r²SCAN+rVV10 run on ReY₂C₂ (Pnma) finished: surface energy of the most stable facet and termination = 1.68 J m-2
r2SCAN meta-GGA run on α-Ta5Si3 (I4/mcm) finished: surface energy of the most stable facet and termination = 1.93 J m-2, work function of the most stable termination of the lowest-energy surface = 4.44 eV
r2SCAN meta-GGA run on rock-salt LaTe finished: surface energy of the most stable facet and termination = 0.43 J m-2, work function of the most stable termination of the lowest-energy surface = 2.94 eV